According to r²SCAN, IrTm (space group Pm-3m, cubic) has an absorption cross section per unit volume of a small sphere in water from 400 to 700 nm of 28 μm²/μm³ and an absorption cross section per unit volume of a small sphere in water from 700 to 1350 nm of 3.7 μm²/μm³.

At the r²SCAN level, Y2Ag2Zn15 (space group R-3m) shows an ε2^inter(3 eV) of 18 and an ε2^inter(5 eV) of 6.1.